Ti3Sn12TeO32 (Fmmm), element: Te
functional: a learned potential, harmonic, on a structure that the potential relaxed and DFT didn't
lowest Γ-point optical phonon frequency from a machine-learned potential (negative if imaginary): 49 cm-1
ML-potential frequency of the top Gamma-point phonon excluding the LO shift: 794 cm-1
lowest phonon frequency at cell-doubling wavevectors from a machine-learning potential (negative if imaginary): 36 cm-1
imaginary soft-mode frequency from an ML potential (most negative value, 0 if none): 0 cm-1
highest phonon wavenumber calculated with a machine-learning force field: 802 cm-1
average phonon frequency from a machine-learning interatomic potential: 384 cm-1

tribarium tungstate (R-3, no. 148)
functional: a learned potential, harmonic, on a structure that the potential relaxed and DFT didn't
lowest Γ-point optical phonon frequency from a machine-learned potential (negative if imaginary): 72 cm-1
ML-potential frequency of the top Gamma-point phonon excluding the LO shift: 802 cm-1
lowest phonon frequency at cell-doubling wavevectors from a machine-learning potential (negative if imaginary): -28 cm-1
imaginary soft-mode frequency from an ML potential (most negative value, 0 if none): -28 cm-1
highest phonon wavenumber calculated with a machine-learning force field: 802 cm-1

LiGdGe30Te24Se8 (Cm), element: Li
functional: a learned potential, harmonic, on a structure that the potential relaxed and DFT didn't
lowest Γ-point optical phonon frequency from a machine-learned potential (negative if imaginary): 34 cm-1
ML-potential frequency of the top Gamma-point phonon excluding the LO shift: 248 cm-1
lowest phonon frequency at cell-doubling wavevectors from a machine-learning potential (negative if imaginary): 21 cm-1
imaginary soft-mode frequency from an ML potential (most negative value, 0 if none): 0 cm-1
highest phonon wavenumber calculated with a machine-learning force field: 253 cm-1
average phonon frequency from a machine-learning interatomic potential: 110 cm-1

CsHf6Zr3N12 (P31m)
functional: a learned potential, harmonic, on a structure that the potential relaxed and DFT didn't
lowest Γ-point optical phonon frequency from a machine-learned potential (negative if imaginary): 27 cm-1
ML-potential frequency of the top Gamma-point phonon excluding the LO shift: 706 cm-1
lowest phonon frequency at cell-doubling wavevectors from a machine-learning potential (negative if imaginary): 7 cm-1
imaginary soft-mode frequency from an ML potential (most negative value, 0 if none): 0 cm-1
highest phonon wavenumber calculated with a machine-learning force field: 730 cm-1
average phonon frequency from a machine-learning interatomic potential: 344 cm-1